Within LDA, CrCu3 (Pmmn) (remark: not the ground state) is found to have an average DOS within approximately ±0.2 eV of the Fermi level of 0.732 states/eV per atom, a spin polarisation near the Fermi level of 30.44 % and a maximum site-projected spin moment of 2.916 Bohr magnetons. monoclinic TlPVO4 (C2/c) was studied in PBE+U, where its heat of formation equals -2.29 eV atom⁻¹. Within PBEsol, tetragonal CuIn3As2Se2 (P-4m2) is found to have a polycrystalline shear modulus in the Voigt-Reuss-Hill approximation of 23.63 GPa, a modulus of elasticity (Hill average) of 62.52 GPa, a C11 of 98.97 GPa, a C12 of 31.19 GPa, a C13 of 48.45 GPa and a C33 of 75.52 GPa. Within PBEsol, Zr2Cr2CN3 (Imm2) (spins alternating (001) planes) is found to have an average DOS within approximately ±0.4 eV of the Fermi level of 0.526 states/eV per atom, a maximum site-projected spin moment of 0.606 Bohr magnetons and an energy relative to the FM-initialized state of 7.14 meV per Cr atom.